crystal & space group & system & method & remark & result \\
\hline
Al-terminated Ni$_{2}$Al$_{3}$(10-11) slab carrying adsorbed Ni(CH$_{3}$N(CH$_{3}$)CH$_{2}$C(CH$_{3}$)O) & - & - & r2SCAN+rVV10//rev-vdW-DF2 & the same calculation in rev-vdW-DF2 missed its lab check & ΔE$_{f}$ (vs. Ni(s), CH$_{4}$(g), H$_{2}$O(g), NH$_{3}$(g), H$_{2}$(g)) 3.12 eV \\
initially clean W(110) surface with H at a coverage of 10.6 × 10¹⁴ cm⁻² & - & recoil ejection of W from the surface, W kicked along the outward surface normal with 11.64 eV, bonded by 10 W-W and 3 W-H bonds, 1.06 Å beneath the topmost atom, 0.85 nm² supercell, T = 0 K, single trajectory & r2SCAN molecular dynamics & - & instantaneous restoring force experienced by W at time 161.51 fs 1.11 eV/Å; instantaneous restoring force experienced by W at time 208.18 fs 0.56 eV/Å; instantaneous restoring force experienced by W at time 261.05 fs 0.24 eV/Å \\
fcc Cu Σ3(112)[1-10] symmetrical tilt grain boundary with Fe solute & - & preferred segregation site, areal solute density 1/0.63 nm⁻² & DFT (r2SCAN) & - & shortest Fe-Cu distance from the solute 2.48 Å; atoms-in-molecules (AIM) charge of the Fe solute atom 0.45 e; Hirshfeld-projected local moment on the Fe impurity atom 2.98 Bohr magnetons; Voronoi volume V$_{V}$ of solute Fe 12.2 Å^3 \\
ZrO$_{2}$ in the tetragonal P42/nmc structure with Tb replacing 18.8% of the cations, charge-balanced by vacancies on 4.69% of the O sites & - & 0 GPa, Zr$_{26}$Tb$_{6}$O$_{61}$ quasirandom supercell, single configuration & r2SCAN+rVV10 & the tetragonal cell is distorted, and is tetragonal only on average; nearer to cubic than to tetragonal & density 6.523 g/cm³; effective polar phonon frequency 241 cm⁻¹ \\
α-Al2O3 & R-3c & Be on Al's site, charge +2, spin 3/2, about C3 symmetry, nucleus: O with 3 Al at 1.89 to 2.00 Å, with the most spin, mean of 3 alike & r2SCAN on HSE06 geometries & - & quadrupolar coupling constant χ of oxygen-17 -10.4 MHz; spin density integrated over the atom's Voronoi cell 0.700 electrons \\
monoclinic hafnium dioxide & P2$_{1}$/c & complex formed by a N substitutional on O and a Sn substitutional on Hf, charge 0, spin 1/2, on the O site with 3 Hf at a mean 2.08 Å, about C1 symmetry, nucleus: O with 4 Hf at 2.13 to 2.25 Å, 2.98 Å from the atom with the most spin & r2SCAN on HSE06 geometries & this charge is never the stable one & quadrupolar coupling constant χ of oxygen-17 -0.70 MHz; spin density integrated over the atom's Voronoi cell 0.014 electrons \\
amorphous Ga-Zn oxide (Ga:Zn = 2:1) & - & O atom (bonded to 2 Ga and 1 Zn; to 3 Ga and 1 Zn without the defect; 3.01 Å from the defect) at interstitial H (charge +1; as a hydroxyl; nearest metals Zn at 2.4 Å, Zn at 2.5 Å, Ga at 2.6 Å, Zn at 2.7 Å and Ga at 3.0 Å) & HSE06 on r2SCAN geometries & such values missed their lab check; a learned potential made the glass; includes a lasting rearrangement of the glass & ¹⁷O quadrupolar coupling constant C_Q -4.23 MHz \\
a free-standing (211) film of 5 cation layers cut from antipolar orthorhombic (Pbca) Hf0.5Zr0.5O2 & - & indexed on a 10.0 × 5.2 × 5.1 Å cell, Hf and Zr in alternate planes, at +3% biaxial strain, bare & r2SCAN+rVV10 & not checked against measurements; it may have no barrier to the lower form; only metastable & tensile (+) or compressive (−) surface stress along the cell's 7.50 Å axis -0.75 N/m; surface stress perpendicular to the 7.50 Å cell edge (tensile positive) -3.42 N/m; magnitude of the surface stress f$_{xy}$ (x along the 7.50 Å cell edge) 2.36 N/m \\
splitting of CCCH$_{2}$CH$_{2}$CH(O)CO* into co-products CCCH$_{2}$CH$_{2}$CHO* and CO* on the (100) face of iridium & - & - & harmonic transition-state theory on RPBE//rev-vdW-DF2 & - & base-10 logarithm of the forward reaction rate constant in s⁻¹ at 200 °C 8.5; base-10 logarithm of the forward reaction rate constant in s⁻¹ at 300 °C 9.5; base-10 logarithm of the forward reaction rate constant in s⁻¹ at 400 °C 10.2; log10(k$_{rev}$/s⁻¹) at 300 °C, per site at unit coverages -3.0 \\
amorphous SrTiO3 & - & reaction Sr-O + H2 → Sr-H + H-O of one molecule with one Sr-O bond, at the bond with the lowest transition state found & rev-vdW-DF2 on r2SCAN+rVV10 geometries & barely checked against measurements; a learned potential made the glass; probably about 0.2 eV too low, to judge by coupled cluster on molecules; the search is unsure in glasses with a metal; reducing the cations instead may be far more favourable; the attacked bond doesn't fully break; includes the molecule's move from another atom, where it may react more easily & E$_{a}$ (from the molecule's lowest state next to the bond) 0.27 eV \\
amorphous In-Ga oxide (In:Ga = 2:1) & - & O atom (bonded to 2 In and 1 Ga; 2.87 Å from the defect) (the higher in coupling of 2 such) at interstitial H (charge -1; as H on metal; nearest metals Ga at 1.6 Å, In at 2.1 Å, In at 2.6 Å, In at 3.2 Å and In at 3.5 Å) & HSE06 on r2SCAN geometries & such values missed their lab check; a learned potential made the glass; usually not the lowest form at this charge & ¹⁷O quadrupolar coupling constant C_Q 5.46 MHz \\
a shorted capacitor of polar (Pca21) Hf0.5Zr0.5O2 (001) between W(110) electrodes & - & 8 cation planes thick, ordered alloy, bcc W strained to fit the film, abrupt single-domain model, polarization counted from cubic fluorite, with Zr in place of all the outermost cations at its top interface, at the bottom electrode & LDA on r2SCAN+rVV10 geometries & the same calculation in r2SCAN+rVV10 missed its lab check; includes any change in the interface's bonding & change in electron Schottky barrier height on polarization reversal (P away from minus toward the electrode) -0.44 eV \\
NH$_{2}$/NH-terminated β-Si$_{3}$N$_{4}$(0001) with 6.0 NH$_{2}$ nm⁻² and 6.0 NH nm⁻² & - & C atom (in C9H17HfN2; bonded to H, 2 C and Hf; one of 5 alike) of the adsorbed product of the step N-H* + HfCp(NMe2)3 → N-Hf(C5H5)(NMe2)2* + HNMe2, surface concentration Γ = 0.67 nm⁻² & r2SCAN ΔSCF on r2SCAN+rVV10 geometries & not checked against measurements; the product may have lower forms & initial-state part of the C 1s shift (relative to C bonded to H, 2 C and Hf in gaseous HfCp(NMe2)3) -0.17 eV \\
Mg at the Ir/α-Al$_{2}$O$_{3}$ coincidence phase boundary, (111) plane of Ir against the Al-terminated (0001) plane of α-Al$_{2}$O$_{3}$ & - & minimum-energy site, areal solute density 1/0.77 nm⁻², commensurate 3:1 surface cells, θ = 30°, ε(Al$_{2}$O$_{3}$) = -1.1%, -1.1% & DFT (r2SCAN) & an idealized interface, with no sites tried inside the Al2O3 & shortest Mg-Ir distance from the solute 2.67 Å; atoms-in-molecules (AIM) charge of the Mg solute atom 1.65 e; Voronoi volume V$_{V}$ of solute Mg 14.0 Å^3 \\
gaseous Mo(NtBu)2F2 & - & name: bis(tert-butylimido)difluoromolybdenum & binary-encounter-Bethe (BEB) theory on G0W0 levels//ωB97X-D3(BJ) & not checked against measurements & electron-impact ionisation rate coefficient for Maxwellian electrons at kT = 2 eV 5.7e-16 m³/s; electron-impact ionisation rate coefficient for Maxwellian electrons at kT = 3 eV 5.2e-15 m³/s; electron-impact ionisation rate coefficient for Maxwellian electrons at kT = 5 eV 3.7e-14 m³/s; electron-impact ionisation rate coefficient for Maxwellian electrons at kT = 10 eV 2.1e-13 m³/s \\
vapor-phase conversion of WO2Cl2 and AlH(CH3)2 into WH(O)2Cl and Al(CH3)2Cl by exchange of ligands & - & - & CCSD(T)//ωB97X-D3(BJ) & not checked against measurements; its basis overbinds saddles with such heavy atoms, so the barrier is probably too low & enthalpy of the singlet transition state for step 2 of 2 relative to the separated reactants at 298 K -76.9 kJ mol⁻¹ \\
ZrSiO4 & I41/amd & Al on Si's site next to a vacancy of O, charge +2, spin 1/2, about C1 symmetry, nucleus: Zr with 8 O at 2.11 to 2.31 Å, 2.18 Å from the atom with the most spin & r2SCAN on HSE06 geometries & the isotropic part is numerically unsure by about 3 MHz; the isotropic part lacks core polarization; in a test radical the isotropic part was over 25% off the all-electron value & isotropic hyperfine parameter a for zirconium-91 10.3 MHz \\
P21/c HfO$_{2}$ co-doped with 3.12% La and 3.12% Y on the cation sublattice, charge-compensated by vacancies on 1.56% of O sites & - & 0 GPa, Hf$_{30}$LaYO$_{63}$ quasirandom supercell, single configuration & r2SCAN+rVV10 & - & density 9.855 g/cm³; effective polar phonon frequency 335 cm⁻¹ \\
m-HfO$_{2}$(001) on a-SiO$_{2}$ & - & interstitial H (charge -1; 3.1 Å into the amorphous SiO2 from the interface; nearest its centre are H at 0.0 Å, Si at 1.5 Å and O at 2.5 Å) in a stack & PBEsol on HSE06 geometries & atoms' shifts narrowly missed their lab check; one small model of the interface & defect-induced Si 2p core-level binding energy shift (initial-state approximation, single atom at 2.8 Å from the defect centre, higher-valued of 2 groups there) -0.16 eV; defect-induced initial-state O 1s CLS of a single atom at 3.1 Å from the centre of the defect -0.47 eV; defect-induced initial-state O 1s CLS of a single atom at 3.2 Å from the centre of the defect -0.20 eV; defect-induced initial-state O 1s CLS of a single atom at 3.5 Å from the centre of the defect -0.13 eV; defect-induced initial-state Si 2p CLS of a single atom at 3.5 Å from the centre of the defect -0.17 eV; defect-induced initial-state Si 2p CLS of a single atom at 3.7 Å from the centre of the defect -0.11 eV \\
amorphous InGaO_x (In/Ga = 3/1) & - & O atom (bonded to 4 In at 2.11 to 2.23 Å), defect-free, melt-quenched sample 6 & DFT (r2SCAN) & such values missed their lab check; a learned potential made the glass & ¹⁷O quadrupolar coupling constant C_Q 2.49 MHz; EFG asymmetry parameter η 0.73 \\
Ta–N bond scission by H$_{3}$PO$_{4}$(aq) in the TaO(OH)$_{2}$-NHTaO(OH)$_{2}$ cluster model of an oxidized Ta nitride surface & - & 3 extra explicit H2O, [etchant] = 1 M, incoming ligand coordinates to the metal first & ωB97M-V/SMD//B3LYP-D4 & this method missed its lab check; another path, with a much lower barrier, may be taken instead; rough, as its top isn't a saddle; the metal has fewer neighbors than in many solids, so may react far more easily than its film; the metal may hold too few waters; ωB97M-V's barriers on metals are below measured ones; forms with a further bridge, which can be much lower, were left out & ΔG‡(25 °C, largest rise from reactants or any earlier minimum) 42.9 kJ mol⁻¹; per-bond log10 TST rate (rate in s⁻¹) for 1 M etchant at T = 25 °C 5.3 \\
adsorbed atomic Br on Al-terminated Al$_{3}$Ta(110) precovered with 2.9 × 10¹⁴ I atoms/cm² & - & in-plane cell area 1.4 nm² & r2SCAN+rVV10//rev-vdW-DF2 & the same calculation in rev-vdW-DF2 missed its lab check on clean surfaces & binding energy to the surface (negative if bound) -3.22 eV; change in E$_{ads}$ with respect to the pristine surface (positive = less strongly bound) 0.24 eV \\
W/1T-TiS$_{2}$ monolayer with one upper-face S monovacancy (one W atom, no substrate) & - & - & HSE06+rVV10 on r2SCAN+rVV10 geometries & not checked against measurements; a lower path may be missing; a trap on the path costs more to leave; assumes that the spin changes freely & E$_{a}$ for penetration of the sheet from above, from the landing site 0.42 eV; bottom-to-top penetration barrier (E$_{b}$) from the as-landed adsorbed state 0.79 eV \\
non-crystalline In–Ga–Zn oxide with [In]:[Ga]:[Zn] = 2:1:1 & - & Ga atom (bonded to 4 O at 1.80 to 1.90 Å), defect-free, melt-quenched sample 8 & DFT (r2SCAN) & such values missed their lab check; a learned potential made the glass & C_Q(⁷¹Ga) 22.6 MHz; EFG asymmetry parameter η 0.59 \\
MoCl$_{4}$(ads) → MoCl$_{3}$(ads) + Cl(ads) on Mo(321) at a CH$_{3}$ precoverage of 7.2 nm⁻² & - & in-plane cell area 1.11 nm² & harmonic transition-state theory on RPBE//rev-vdW-DF2 & the saddle has no imaginary mode on a rigid slab; the layer rearranges into a higher form than its reference, and a lower one may exist; the search may have missed a lower arrangement of the layer; may be too fast, as any rise to the separated fragments isn't counted & log10 γ (reaction probability per gas-phase collision with the surface, no blocking by the layer, 300 °C) -9.0 \\
bond scission in SiH$_{3}$Cl* yielding SiH$_{3}$* + Cl* on Si-terminated NbSi$_{2}$(10-12) after adsorption of an additional 13.7 Si atoms nm⁻² & - & in-plane cell area 1.53 nm² & optB88-vdW//rev-vdW-DF2 & the same calculation in rev-vdW-DF2 missed its lab check on clean surfaces' barriers; the surface itself rearranges; the layer has a lower arrangement that the search missed & reverse activation energy relative to the separately adsorbed products 1.66 eV \\
bilayer of HfSSe (Se-Hf-S from the bottom) on GaSe sliding from AbbA BaC to AbbA CbA stacking & - & sites labeled bottom to top, uppercase for anions and lowercase for cations, strained to the same lattice parameter & HSE06-D3(BJ) on r2SCAN+rVV10 geometries & not checked against measurements & shift in the vacuum electrostatic potential step, Δ(V$_{above}$ − V$_{below}$) -33.3 mV; switchable P_2D (half the absolute change in vertical dipole per area) 0.147 pC/m \\
decomposition of surface-bound CH$_{3}$CH(CH$_{3}$)OH to surface-bound CH$_{3}$CH(CH$_{3}$)O and H on Rh(111) with 6.0 coadsorbed Cl atoms per nm² & - & in-plane cell area 1.01 nm² & rev-vdW-DF2 & this method missed its lab check on clean surfaces' barriers; any barrier to entering the layer is left out & E$_{a}$,app (from the gas-phase reactant) 0.27 eV \\
w-aluminum nitride & - & Ge substitutional on Al, q = +1 & PBEsol (partly with r2SCAN force constants) + T-matrix & not checked against measurements; the defect's scattering is probably a little low; a charged defect's resonance can depend on the cell's size & lowest-lying phonon scattering resonance frequency, phase-shift derived, sharp or broad 6.3 THz \\
(001) facet of CuCl$_{2}$ & - & reaction Cu* + 2 Cl* + 2 SMe2(g) → Cu vacancy + CuCl2(SMe2)2(g) at a top Cu atom (originally bonded to 4 Cl), surface area of 1.67 nm² per cell & HSE06-D3(BJ)//r2SCAN+rVV10 & not checked against measurements; a lower magnetic state may exist; its electronic state is in doubt & overall reaction energy per atom removed 1.58 eV \\
substitutional fluorine impurity (F_O) in an amorphous oxide of Ga and Zn in the atomic ratio 1:2 & - & oxygen position formerly bound to one gallium (1.77 Å) and two zinc atoms (1.90, 1.96 Å) & DD-PBE0 & a learned potential made the glass; not checked against measurements; one site in one model; the ion has left its site, so it's more like an interstitial near a neutral vacancy & (1+/1-) transition level below the conduction band 0.07 eV \\
SiH$_{3}$ on the Si-terminated (112) surface of tetragonal WSi$_{2}$ bearing 4.8 CH$_{3}$ species per nm² & - & in-plane cell area 1.24 nm² & rev-vdW-DF2 & - & shortest adsorbate-to-substrate Si–W bond distance 2.65 Å; minimum Si-Si bond length between adsorbate and surface 2.73 Å; longest Si–H bond in the adsorbed species 1.51 Å \\